{"formula": "triclinic SbPS4", "sg": "P-1, No. 2", "case": "fluorine substitutional on sulfur, 2i position, fractional coordinates 0.24, 0.63, 0.66", "xc": "DD-RSH-CAM", "transition level above valence band (+1/-1) [eV]": 2.07, "transition level below conduction band (+1/-1) [eV]": 1.15}
{"formula": "Cs2HfF6", "sg": "P-3m1", "case": "interstitial H", "xc": "DD-RSH-CAM", "transition level above valence band (+1/-1) [eV]": 9.31, "transition level below conduction band (+1/-1) [eV]": 4.21}
{"formula": "triclinic PtSi3As2", "sg": "P1, No. 1", "case": "missing platinum atom, Wyckoff site 1a, x = 0, y = 0, z = 0", "xc": "r2SCAN with HSE06 band edges", "transition level above valence band (0/-1) [eV]": 0.51, "transition level below conduction band (0/-1) [eV]": 0.26}
{"formula": "rhombohedral MgAl2TiO6", "sg": "R3, No. 146", "case": "lithium substitutional on magnesium", "xc": "hybrid DFT (HSE06)", "remark": "further charges may be stable", "transition level above valence band (0/-1) [eV]": 0.80, "transition level below conduction band (0/-1) [eV]": 4.44}
{"formula": "monoclinic C4H4BrN2NaO3", "sg": "C2/c, No. 15", "case": "fluorine substitutional on oxygen, crystallographic site 8f, atomic coordinates (0.15, 0.36, 0.86)", "xc": "r2SCAN+rVV10 with HSE06 band edges", "transition level above valence band (+1/0) [eV]": 1.85, "transition level below conduction band (+1/0) [eV]": 2.62, "transition level above valence band (0/-1) [eV]": 2.02, "transition level below conduction band (0/-1) [eV]": 2.45}
{"formula": "TbPtSb", "sg": "F-43m", "case": "Tb vacancy", "xc": "r2SCAN with HSE06 band edges", "remark": "4f levels left out", "transition level above valence band (0/-1) [eV]": 0.01, "transition level below conduction band (0/-1) [eV]": 0.80, "transition level above valence band (-1/-2) [eV]": 0.05, "transition level below conduction band (-1/-2) [eV]": 0.77, "transition level above valence band (-2/-3) [eV]": 0.11, "transition level below conduction band (-2/-3) [eV]": 0.70}
{"formula": "monoclinic ZrO2", "sg": "P21/c, No. 14", "case": "strontium–hydrogen defect pair (Sr_Zr–H_i)", "xc": "DFT (r2SCAN)", "remark": "the host may rearrange around Sr_Zr–H_i(+2); a lower state of Sr_Zr–H_i(+2) may be missing; the host may rearrange around Sr_Zr–H_i(+1)", "transition level above valence band (+2/+1) [eV]": -0.29}
{"formula": "monoclinic YCuSe2", "sg": "P2/m, No. 10", "case": "magnesium substitutional on copper", "xc": "r2SCAN with HSE06 band edges", "remark": "further charges may be stable", "transition level above valence band (+1/0) [eV]": 1.58, "transition level below conduction band (+1/0) [eV]": 0.02}
{"formula": "α-Tb2S3", "case": "terbium interstitial", "xc": "hybrid DFT (HSE06)", "remark": "further charges may be stable; 4f levels left out", "transition level above valence band (+3/+2) [eV]": 1.14, "transition level below conduction band (+3/+2) [eV]": 0.18, "transition level above valence band (+2/+1) [eV]": 1.24, "transition level below conduction band (+2/+1) [eV]": 0.08, "transition level above valence band (+1/0) [eV]": 1.30, "transition level below conduction band (+1/0) [eV]": 0.02}
{"formula": "HfZrO4", "sg": "Pc", "case": "W on Hf's site next to Y on Hf's site, an ordered alloy", "xc": "PBE0", "transition level above valence band (+1/0) [eV]": 3.63, "transition level above valence band (0/-1) [eV]": 4.05, "transition level above valence band (-1/-2) [eV]": 5.23}
{"formula": "InSiP3", "sg": "Pnma", "case": "Se on P's site, site 4c at 0.13 0.25 0.1", "xc": "hybrid DFT (HSE06)", "transition level above valence band (+1/0) [eV]": 0.49, "transition level below conduction band (+1/0) [eV]": 0.01}
{"formula": "spinel ZnGa2O4", "case": "zinc interstitial", "xc": "hybrid DFT (HSE06)", "remark": "further charges may be stable", "transition level above valence band (+2/+1) [eV]": 4.27, "transition level below conduction band (+2/+1) [eV]": 0.13, "transition level above valence band (+1/0) [eV]": 4.37, "transition level below conduction band (+1/0) [eV]": 0.03}
{"formula": "beta-Ga2O3", "case": "carbon substitutional on oxygen", "xc": "hybrid DFT (HSE06)", "transition level above valence band (+4/0) [eV]": 2.30, "transition level below conduction band (+4/0) [eV]": 1.89, "transition level above valence band (0/-1) [eV]": 3.69, "transition level below conduction band (0/-1) [eV]": 0.49, "transition level above valence band (-1/-2) [eV]": 3.96, "transition level below conduction band (-1/-2) [eV]": 0.22}
{"formula": "orthorhombic BaGaF5", "sg": "P212121, No. 19", "case": "hydrogen interstitial defect", "xc": "hybrid DFT (HSE06)", "transition level above valence band (+1/-1) [eV]": 6.23, "transition level below conduction band (+1/-1) [eV]": 2.31}
{"formula": "Zn3BeSe4", "sg": "I-42m", "case": "Li on Be's site", "xc": "r2SCAN with HSE06 band edges", "transition level above valence band (0/-1) [eV]": 0.19, "transition level below conduction band (0/-1) [eV]": 2.79}
{"formula": "tetragonal K2UO4", "sg": "I4/mmm, No. 139", "case": "fluorine substitutional on oxygen, Wyck. 4e, frac. coords [0, 0, 0.15]", "xc": "hybrid DFT (HSE06)", "transition level above valence band (+1/0) [eV]": 2.28, "transition level below conduction band (+1/0) [eV]": 1.64}
{"formula": "monoclinic InGaZnO4", "sg": "P2/m, No. 10", "case": "fluorine–hydrogen defect pair (F_i–H_i), alloy in an ordered configuration", "xc": "hybrid DFT (HSE06)", "remark": "F_i–H_i(+2) is lower with its parts further apart; the host may rearrange around F_i–H_i(+2)", "transition level above valence band (+2/+1) [eV]": 0.04, "transition level below conduction band (+2/+1) [eV]": 2.94}
{"formula": "cerussite (PbCO3)", "case": "missing oxygen atom, 8d: 0.09, 0.04, 0.82", "xc": "hybrid DFT (HSE06)", "remark": "further charges may be stable", "transition level above valence band (+2/0) [eV]": 2.71, "transition level below conduction band (+2/0) [eV]": 1.92}
{"formula": "Ta2O3(TeO3)2", "sg": "P21/c", "case": "W on Ta's site, site 4e at 0.37 0.0 0.6", "xc": "hybrid DFT (HSE06)", "transition level above valence band (+1/0) [eV]": 3.53, "transition level below conduction band (+1/0) [eV]": 1.14, "transition level above valence band (-2/-3) [eV]": 4.57, "transition level below conduction band (-2/-3) [eV]": 0.10}
{"formula": "zircon-type HfSiO4", "case": "nitrogen–yttrium defect pair (N_O–Y_Hf)", "xc": "DFT (r2SCAN)", "remark": "N_O–Y_Hf(+4) may not be converged; the host may rearrange around N_O–Y_Hf(+1); the host may rearrange around N_O–Y_Hf(+4)", "transition level above valence band (+4/+1) [eV]": 0.32}
{"formula": "HfZr3O8", "sg": "I-42m", "case": "interstitial O", "xc": "hybrid DFT (HSE06)", "transition level above valence band (0/-2) [eV]": 2.38, "transition level below conduction band (0/-2) [eV]": 3.46}
{"formula": "tetragonal Mg4CdS5", "sg": "I-4m2, No. 119", "case": "chromium substitutional on magnesium, Wyck. 4e, frac. coords [0, 0, 0.4]", "xc": "r2SCAN with HSE06 band edges", "transition level above valence band (+2/+1) [eV]": 0.60, "transition level below conduction band (+2/+1) [eV]": 3.14, "transition level above valence band (+1/0) [eV]": 1.59, "transition level below conduction band (+1/0) [eV]": 2.14, "transition level above valence band (0/-1) [eV]": 3.08, "transition level below conduction band (0/-1) [eV]": 0.66}
{"formula": "orthorhombic Cu2MgSiSe2S2", "sg": "Fmm2, No. 42", "case": "missing copper atom", "xc": "hybrid DFT (HSE06)", "transition level above valence band (0/-1) [eV]": 0.14, "transition level below conduction band (0/-1) [eV]": 2.27}
{"formula": "o-MgB12C2", "case": "nitrogen substitutional on carbon", "xc": "r2SCAN with HSE06 band edges", "transition level above valence band (+1/0) [eV]": 1.66, "transition level below conduction band (+1/0) [eV]": 1.28, "transition level above valence band (0/-1) [eV]": 2.63, "transition level below conduction band (0/-1) [eV]": 0.31}